intermetallic CrCo₂Zn₂ (I4/mmm); BEEF-vdW; density of electronic states g(E) within roughly 0.4 eV on either side of the Fermi level 0.759 states/eV per atom
S₂Te₃Y₆Zn (C2/m), P(S) center, 1-in-6 replacement; r²SCAN; density of electronic states g(E) within roughly 0.4 eV on either side of the Fermi level 0.381 states/eV per atom
intermetallic Mo₂CoNi (I4/mmm), neutral Bᵢ center, 32-atom supercell; r2SCAN+rVV10; density of electronic states g(E) within roughly 0.4 eV on either side of the Fermi level 0.680 states/eV per atom; spin polarization ratio near the Fermi energy 23.60 %; net spin magnetization integrated over the cell 9.831 μ_B; maximum local spin moment 1.397 μ_B
MnGaGe (manganese gallium germanide) (P4/nmm), Pt(Ge) center, 1-in-8 replacement; r²SCAN; density of electronic states g(E) within roughly 0.4 eV on either side of the Fermi level 0.447 states/eV per atom; spin polarization ratio near the Fermi energy 0.54 %; net spin magnetization integrated over the cell 18.96 μ_B; maximum local spin moment 2.751 μ_B
intermetallic Cu₅In (P6̄2m), Pb(In) center, 1-in-6 replacement; SOGGA11; density of electronic states g(E) within roughly 0.4 eV on either side of the Fermi level 0.307 states/eV per atom
C₃Si₈Sn₃ (Cm); LDA; density of electronic states g(E) within roughly 0.4 eV on either side of the Fermi level 0.204 states/eV per atom
1T-NbS2 (P-3m1); GFN1-xTB (tight binding); density of electronic states g(E) within roughly 0.4 eV on either side of the Fermi level 0.940 states/eV per atom
Ti5NbIr6 (Immm), neutral N interstitial, 24-atom cell; r²SCAN (remark: doubtful: the average over energy may be far from the value at the Fermi level itself, and can even change the other way); density of electronic states g(E) within roughly 0.4 eV on either side of the Fermi level 0.465 states/eV per atom
intermetallic MnFe (R3̄m); r2SCAN-L; density of electronic states g(E) within roughly 0.4 eV on either side of the Fermi level 1.222 states/eV per atom; spin polarization ratio near the Fermi energy 67.05 %; maximum local spin moment 2.015 μ_B
HfZr5NbN7 (R3m), neutral Zr vacancy (site 5 of 5), 42-atom cell; PBEsol; density of electronic states g(E) within roughly 0.4 eV on either side of the Fermi level 0.322 states/eV per atom
BaPbTaNbO6 (I4/mmm); LDA; density of electronic states g(E) within roughly 0.4 eV on either side of the Fermi level 0.317 states/eV per atom
cubic CNb; r²SCAN; density of electronic states g(E) within roughly 0.4 eV on either side of the Fermi level 0.354 states/eV per atom
LaPb₄Ru₄Si₄Y₃ (Cm); HSEsol; density of electronic states g(E) within roughly 0.4 eV on either side of the Fermi level 0.294 states/eV per atom; enthalpy of mixing ΔH_mix from the P21/m end members LaRuPbSi and YRuPbSi 6.480 meV/atom
TaRhCu4 (F-43m), Ir substituting for Rh, 1 in 4; HSE06; density of electronic states g(E) within roughly 0.4 eV on either side of the Fermi level 0.199 states/eV per atom
intermetallic ScRhCu₂ (P4/mmm), neutral V(Rh) center, 32-atom supercell; r2SCAN+SOC; density of electronic states g(E) within roughly 0.4 eV on either side of the Fermi level 0.337 states/eV per atom
CaYPd6 (P4/mmm), Sr substituting for Ca, 1 in 4; r2SCAN+SOC; density of electronic states g(E) within roughly 0.4 eV on either side of the Fermi level 0.647 states/eV per atom
NiCo₂Te₄ (nickel cobalt telluride) (I4₁/amd), neutral Co(Ni) center, 28-atom supercell; r²SCAN; density of electronic states g(E) within roughly 0.4 eV on either side of the Fermi level 0.505 states/eV per atom
PdHgRh₂O₆ (palladium mercury rhodium oxide) (Cmmm), S(O) center (2-fold site), 1-in-18 replacement; LDA; density of electronic states g(E) within roughly 0.4 eV on either side of the Fermi level 0.632 states/eV per atom
BaPdCu₅P₂ (barium palladium copper phosphide) (P4/mmm); HSE06; density of electronic states g(E) within roughly 0.4 eV on either side of the Fermi level 0.174 states/eV per atom
mitrofanovite Pt₃Te₄, Rh(Pt) center (next to 3 Pt and 3 Te), 16.7% Rh-doped; PBEsol; density of electronic states g(E) within roughly 0.4 eV on either side of the Fermi level 0.393 states/eV per atom
Ba2Pd4CuSn3 (P-4m2); PBEsol; density of electronic states g(E) within roughly 0.4 eV on either side of the Fermi level 0.572 states/eV per atom
alpha-Pt₂Si, Mg(Si) center, 1-in-8 replacement; r2SCAN+SOC (remark: doubtful); density of electronic states g(E) within roughly 0.4 eV on either side of the Fermi level 0.286 states/eV per atom
ordered Ba₀.₂₅Ca₀.₇₅Al₂ (R3m); mBEEF; density of electronic states g(E) within roughly 0.4 eV on either side of the Fermi level 0.485 states/eV per atom
HfZrTi4N6 (P3m1), neutral N interstitial, 48-atom cell; r2SCAN+SOC; density of electronic states g(E) within roughly 0.4 eV on either side of the Fermi level 0.367 states/eV per atom
LaScFe₂O₆ (lanthanum scandium iron oxide) (R3), neutral V(La) center, 40-atom supercell; PBEsol (remark: doubtful: the moment doesn't fit the electron count, so bands are partly filled on this k-mesh); density of electronic states g(E) within roughly 0.4 eV on either side of the Fermi level 0.439 states/eV per atom; spin polarization ratio near the Fermi energy -68.65 %; net spin magnetization integrated over the cell 26.84 μ_B; maximum local spin moment 3.418 μ_B
Mg₃CuAl₃Ge₂ (magnesium copper aluminum germanide) (P6̄2m); r²SCAN; density of electronic states g(E) within roughly 0.4 eV on either side of the Fermi level 0.241 states/eV per atom
intermetallic Mg₅Zn (R32), neutral V(Mg) center (next to 10 Mg and 2 Zn), 48-atom supercell; r2SCAN+D3(BJ) (remark: doubtful); density of electronic states g(E) within roughly 0.4 eV on either side of the Fermi level 0.305 states/eV per atom
Ta₉MoNb₂C₆ (tantalum molybdenum niobium carbide) (P3m1), intermediate pair configuration; HISS; density of electronic states g(E) within roughly 0.4 eV on either side of the Fermi level 0.236 states/eV per atom
intermetallic Hf₂Mn₃Ga (R3̄m), neutral Ga(Hf) center, 24-atom supercell; r2SCAN-L; density of electronic states g(E) within roughly 0.4 eV on either side of the Fermi level 0.983 states/eV per atom
intermetallic FePt₃Ni₂ (Cmmm), neutral Ni(Fe) center, 36-atom supercell; HSE06 (remark: doubtful: the cells may be in different spin or electronic states, so their differences needn't come from the stated change); density of electronic states g(E) within roughly 0.4 eV on either side of the Fermi level 0.281 states/eV per atom; spin polarization ratio near the Fermi energy -26.24 %; net spin magnetization integrated over the cell 39.97 μ_B; maximum local spin moment 3.688 μ_B
intermetallic ScCo₂Al (Pm3̄m); PBEsol; density of electronic states g(E) within roughly 0.4 eV on either side of the Fermi level 0.477 states/eV per atom; G_Hill 84.60 GPa; aggregate Young's modulus Y (VRH) 215.3 GPa; C11 255.1 GPa; C12 109.1 GPa; C44 93.38 GPa
AlAsIn₃N₃ (Pm), C(As) center, 1-in-4 replacement; r2SCAN+D3(BJ); density of electronic states g(E) within roughly 0.4 eV on either side of the Fermi level 0.070 states/eV per atom